Calculated properties

Task: estimate the vdW-DF-cx result for magnesium chromium fluoride (MgCrF6) (space group R-3, No. 148).
Answer: N(E) within ~0.2 eV of E_F 0.859 states/eV per atom, spin polarization around the Fermi energy 100 % and maximum atom-resolved spin moment 1.817 Bohr magnetons

Task: estimate the DFT-PBEsol result for Ag2CuIn (space group I4/mmm).
Answer: N(E) within ~0.2 eV of E_F 0.299 states/eV per atom, C11 119.1 GPa, C12 120.4 GPa, C13 101.7 GPa, C33 130.7 GPa and C44 45.38 GPa